Calculated properties

According to RPBE on rescaled PBEsol geometries, the Mo solute atom at the (111) surface of Rh in Fm$\bar{3}$m (unreconstructed, with the B step (close-packed, with a triangular microfacet), on the vicinal (332) surface with terraces 12.3 Å wide, one Mo per 8.0 Å of step, with Mo as an adatom on the terrace, in an hcp hollow) has a local magnetic moment on Mo of 0.0 μ_B. At the r²SCAN level, Mo interstitial migration in HfB$_{2}$ in P6/mmm shows a μ(Mo) in the lowest-energy state of 0 μ_B, a ground-state relaxation volume of 30.8 Å³, a shortest Mo-B distance in the lowest-energy state of 1.96 Å and a shortest Mo-Hf distance in the lowest-energy state of 2.47 Å.